RPBE on rescaled r2SCAN geometries run on Ru2Al3 (space group I4/mmm), free-standing (110) nanofilm (thickness 0.22 nm), conduction along [1-10] at 300 K, thickness of 1 atomic plane (remark: not checked against measurements) finished: width-normalised Sharvin conductance GSh/W = 3.90 G₀/nm, ballistic conductance per unit cross-sectional area = 1.37 ×10¹⁵ S/m², ratio of ballistic conductance per cross-sectional area to that of the bulk = 2.74, (σ/τ)/(σ/τ)_bulk at equal constant τ = 3.28, percentage of ballistic conductance from the spin channel that dominates transport = 50 %
r2SCAN run on P at the Ru(0001)/Ti(0001) coincidence interface, most compressed Ru site, 1.01 nm² per solute atom, 16:13 surface-cell supercell match, 13.9° in-plane twist, strain of 2.2% and 2.2% applied to Ti (remark: not checked against measurements; an idealized interface, with no sites tried inside the Ti; a lower structure may exist) finished: solute segregation energy, referenced to a substitutional site in bulk Ru (negative values favour segregation) = -0.47 eV
harmonic transition-state theory on rev-vdW-DF2 run on Rh(hfac)(CO)2* → Rh(CF3C(O)CC(CF3)O)(CO)2* + H* step on a rhodium(211) surface precovered with 5.6 CO per nm², 1.78 nm² cell, hfac: hexafluoroacetylacetonate (remark: this method missed its lab check on clean surfaces' barriers; may be too fast, as any rise to the separated fragments isn't counted) finished: log10 of the forward rate constant in s⁻¹ at 200 °C = 4.7, log10 of the forward rate constant in s⁻¹ at 300 °C = 6.3, log10 of the forward rate constant in s⁻¹ at 400 °C = 7.4, common logarithm of the reaction probability per surface collision from the gas phase at 300 °C, layer blocking not included = 0.0
PBEsol on r2SCAN geometries run on Ni_i in amorphous La2Si2O7, charge 0 e, most stable site in each amorphous cell, cell-averaged (remark: not checked against measurements; a learned potential made the glass) finished: solution energy with respect to elemental bulk Ni = 1.54 eV, solution energy relative to a free Ni atom = -3.92 eV
r2SCAN run on amorphous Ga2O3, Ga atom (neighbours O at 1.82, 1.84 and 1.87 Å; H at 1.53 Å; nearest metal Ga at 3.05 Å; 1.53 Å from the defect) at an O vacancy holding one H (charge -1; as H on metal; the missing O was bonded to 3 Ga; nearest metals Ga at 1.9 Å, Ga at 1.9 Å, Ga at 2.0 Å, Ga at 2.6 Å and Ga at 3.2 Å) (remark: not checked against measurements; a learned potential made the glass; metals trap two of the electrons; without the cell's charged background, about 0.2 eV higher per unit of positive charge; with the core hole its sign may differ) finished: initial-state contribution to the Ga 1s binding energy shift from the average over Ga atoms in the defect-free film = 0.17 eV, initial-state chemical shift of the Ga 1s XPS binding energy from the same atom's defect-free value = 0.02 eV
PBEsol run on Be-doped rock-salt ZnO (4 Be replacing Zn in 16 formula units), single quasirandom supercell with P1 symmetry at zero stress, pseudocubic axes a, b, c from shortest to longest (remark: not checked against measurements; the rock-salt cell is probably only metastable; the rock-salt cell is far from its ideal form; functionals give different forms of the rock-salt cell; includes local shifts around the defects) finished: polar displacement parallel to a averaged over zinc sites = 0.009 Å, site-averaged Zn polar displacement δb = 0.069 Å, average polar shift of Zn in the c direction = 0.311 Å, polarization estimated from nominal ionic charges = 34.8 μC/cm²
RPBE + harmonic transition-state theory on rescaled r2SCAN geometries and vibrations run on WC (space group P-6m2), Br diffusing interstitially, Br on the C site with that C atom displaced, slowest direction, along [001] (remark: not checked against measurements; the small cell strains the interstitial, raising its energy; the small cell strains the saddle, raising its energy; one saddle of the network is mostly a move of host atoms, with an assumed prefactor; a lower path may have been missed; most of the impurity would be trapped at vacancies, so a measured diffusivity would be lower) finished: log₁₀ D (D in m²/s) at 100 °C = -89.5, log₁₀ D (D in m²/s) at 400 °C = -52.8, log₁₀ D (D in m²/s) at 800 °C = -35.8, Arrhenius activation energy Ea of diffusion at 400 °C = 6.09 eV, log₁₀ of the diffusivity prefactor in m²/s at 400 °C = -7.2
PBEsol run on Ru (space group P6_3/mmc), foreign Mn atom on the (0001) crystal face, close-packed B step with a triangular microfacet, on unreconstructed stepped (01-19) with terraces averaging 10.5 Å wide between alternating A- and B-type steps, one Mn every 8.1 Å along the step, referenced to substitutional Mn on a mid-terrace top-layer Ru site (remark: not checked against measurements) finished: substitutional site energy at a step-edge Ru position = -0.15 eV, substitutional site energy at a surface-layer Ru position at the step bottom = 0.14 eV, site energy as a step-attached adatom (extra Ru atom referenced to the bulk) = 0.17 eV, energy of the terrace adatom site, with the extra Ru atom at its bulk chemical potential = 0.86 eV
HSE06-D3(BJ)//r2SCAN+rVV10 run on bare α-Al2O3(0001), ligand transfer O* + TiF4 → O-TiF3* + F*, which hands F to a top Al atom (originally bonded to 3 O), 1.37 nm² cell (remark: not checked against measurements; a higher saddle may lie on the way) finished: energy barrier from the adsorbed state = 0.10 eV, transition-state energy relative to the separated reactants = -4.27 eV, reverse activation energy = 0.15 eV
HSE06 run on O vacancy near the interface of SiO2 on Si3N4 (model 2), z = 3.2 Å into a-SiO2 (z = 0 at interface 1), bonding neighbors: 2 Si (remark: one site in one model; this method missed its lab check) finished: vertical charge transition level above the VBM of amorphous Si3N4 (charge 0 → -1) = 5.02 eV, reorganization energy in the final charge state, q = 0 → -1 = 1.00 eV, vertical charge transition level above the VBM of amorphous Si3N4 (charge -1 → 0) = 2.41 eV, reorganization energy in the final charge state, q = -1 → 0 = 1.62 eV, ΔQ (0/-1) = 4.0 amu^½ Å
HSE06 run on InAl3P4 (space group P-43m), Cu on Al's site, an ordered alloy (remark: this method missed its lab check on levels) finished: emission FWHM at 300 K for electron capture in charge state -1 = 0.25 eV
r2SCAN with semicore states run on amorphous In-Ga oxide (In:Ga = 1:2), O atom (bonded to 1 In and 2 Ga at 1.83 to 2.16 Å) (the higher in coupling of 2 such), defect-free, quenched sample 6 (remark: such values missed their lab check; a learned potential made the glass) finished: C_Q(¹⁷O) = 5.52 MHz
ωB97M-V/SMD//B3LYP-D4 run on H3PO4-induced splitting of AlCl2(H2O)-NHAl(OH)2(H2O) (AlN model cluster) at its Al–N bond under aqueous conditions, microsolvated by 3 extra waters, 1 mol/L etchant, metal binds the entering ligand first (remark: this method missed its lab check; the change with temperature is unreliable; the metal has fewer neighbors than in many solids, so may react far more easily than its film; the metal may hold too few waters; ωB97M-V's barriers on metals are below measured ones; forms with a further bridge, which can be much lower, were left out) finished: Gibbs free energy barrier at 80 °C (largest rise from the reactants or any preceding minimum) = 58.3 kJ/mol, log10 of the reaction rate per bond in 1/s from the Eyring equation at 80 °C with 1 M etchant = 4.2, Gibbs free energy barrier at 160 °C (largest rise from the reactants or any preceding minimum) = 57.4 kJ/mol, log10 of the reaction rate per bond in 1/s from the Eyring equation at 160 °C with 1 M etchant = 6.0
r2SCAN run on Ti2CN (space group I4_1/amd), F at a vacancy trap on the Ti sublattice (remark: not checked against measurements; the lowest interstitial has a host atom off its site, which may take a high barrier to reach; in the undisturbed crystal it would dissolve less, bind to vacancies much more strongly and perhaps move faster) finished: base-10 logarithm of the number of vacancies per host atom needed to bind half of the fluorine atoms at 100 °C = -53.5, base-10 logarithm of the number of vacancies per host atom needed to bind half of the fluorine atoms at 400 °C = -29.7, base-10 logarithm of the number of vacancies per host atom needed to bind half of the fluorine atoms at 800 °C = -18.7
r2SCAN run on TiSi (space group Pnma), vacancy-mediated W diffusion, on the Ti site, paired with a V_Ti, axes b < c < a finished: Bader atomic charge of tungsten in the transition-state configuration = -0.07 e, transition-state tungsten magnetic moment = 0 Bohr magnetons, relaxation volume at the saddle point = 5.1 Å3, closest W-Si contact in the saddle-point configuration = 2.35 Å, closest W-Ti contact in the saddle-point configuration = 2.63 Å
DD-PBE0 on HSE06 geometries run on Ge-I, substitutional Hg atom, at the measured lattice, charge -1, spin 1/2, about Cs symmetry, nucleus: Ge with 3 Ge at 2.42 to 2.43 Å and 1 Hg at 2.50 Å, 4.13 Å from the atom with the most spin (remark: probably depends on the cell's size; sensitive to the k-mesh) finished: spin density integrated over the atom's Voronoi cell = 0.005 electrons
rev-vdW-DF2 on r2SCAN+rVV10 geometries run on SiOₓ (amorphous, x = 1.5, cell formula Si44O66), reaction Si-O + HCl → Si-Cl + H-O of one molecule with one Si-O bond, single 1.66 Å Si-O bond singled out for a low TS, attacked Si center bearing 2 O and 2 Si, outgoing O attached to 2 Si with its other bond 145° from the one that breaks (remark: not checked against measurements; the glass is a bond-switching model) finished: reactant complex energy with respect to the isolated molecule and the empty glass = -0.36 eV
HSE06 (partly with r2SCAN force constants) + T-matrix and Boltzmann transport run on zinc-blende InAs (space group F-43m), Zn interstitial defect, q = +2, n_def = 1 × 10²⁰ cm⁻³, no scattering by free carriers (remark: the same calculation in r2SCAN missed its lab check on dopants that give free carriers; the defect's scattering is probably a little low) finished: avg. phonon-defect relaxation rate 1/τ_def (f = 0.5 THz) = 0.044 ns⁻¹, avg. phonon-defect relaxation rate 1/τ_def (f = 1 THz) = 3.1 ns⁻¹, avg. phonon-defect relaxation rate 1/τ_def (f = 1.5 THz) = 60 ns⁻¹, avg. phonon-defect relaxation rate 1/τ_def (f = 2 THz) = 42 ns⁻¹
r2SCAN run on VN (space group Fm-3m), under uniaxial tension along [110], all other stress components relaxed (remark: in r2SCAN the structure is unstable, or nearly so, even before it's strained) finished: transverse strain ε_[001] under an applied tensile strain of 1% = -0.2 %, transverse strain ε_[001] under an applied tensile strain of 2.5% = -0.4 %, transverse strain ε_[001] under an applied tensile strain of 5% = -0.9 %, transverse strain ε_[001] under an applied tensile strain of 7.5% = -1.5 %, transverse strain ε_[001] under an applied tensile strain of 10% = -2.0 %, transverse strain ε_[001] under an applied tensile strain of 12.5% = -2.5 %
r2SCAN with HSE06 band edges run on Al7BN8 (space group Cm), Pb substitutional on B, chemically ordered alloy (remark: a charge may not be stable; such peaks were too low in GaN; this method missed its lab check on levels) finished: peak emission energy Eem for hole capture at charge 0 (if radiative) = 2.01 eV
LC-ωPBE-D3(BJ)/SMD//B3LYP-D4 run on Si(GeH3)(OH)2-GeH3 + HO2⁻ reaction in aqueous solution (Si–Ge bond oxidation, SiGe cluster model), with 4 extra water molecules treated explicitly, 1 mol L⁻¹ etchant, oxidation via a multistep mechanism (remark: this method missed its lab check) finished: relative Gibbs energy of the pre-reactive complex (25 °C, separated reactants as zero) = -15.0 kJ/mol, ΔG_TS1 relative to the sum of the isolated reactants (Si–O bond making, T = 25 °C) = 25.5 kJ/mol, relative Gibbs energy of the intermediate adduct (25 °C, separated reactants taken as zero) = 7.8 kJ/mol, G(TS2) − G(separated reactants) at 25 °C (TS2: Ge–O formation, Si–Ge and O–O cleavage, H transfer) = 47.8 kJ/mol, G_rel of the product complex (25 °C, reference: infinitely separated reactants) = -479.4 kJ/mol
rev-vdW-DF2 run on the reaction Ir(CH2CHCHCH2)(Cp)* → Ir(CH2CHCCH2)(Cp)* + H* on Ir(211) precovered with 7.7 NH per nm², 1.82 nm² cell (remark: this method missed its lab check on clean surfaces' barriers; the barrier may be too high, as the path starts above the reactants' lowest state; the clean surface was searched harder than the layer; it binds differently on the clean surface) finished: ETS(covered) − ETS(clean), both relative to the gas phase = 3.26 eV
r2SCAN run on W at the coincidence interface of Rh(111) with N-terminated WC-type TaN(0001), substituting on the most compressed Rh site, one solute atom per 1.00 nm², matched at 16:13 surface cells, rotated by 13.9°, TaN strained by 1.5% and 1.5% (remark: not checked against measurements; an idealized interface, with no sites tried inside the TaN) finished: solute segregation energy, referenced to a substitutional site in bulk Rh (negative values favour segregation) = -0.01 eV
r2SCAN run on cubic Sc2O3 (space group Ia-3), Mg on Sc's site next to N on O's site, in its lowest form at each charge (remark: the supercell may bias an open shell's anisotropy; not checked against measurements) finished: lowest eigenvalue of the elastic dipole tensor in charge state +3, with the Fermi level at the VBM (positive for lattice expansion) = 5.9 eV, median eigenvalue of Pij for q = +3 and EF = Ev (positive = lattice expansion) = 8.6 eV, largest eigenvalue of the defect force-dipole tensor at charge +3, with the Fermi level at the valence band edge (positive when the defect expands the lattice) = 12.4 eV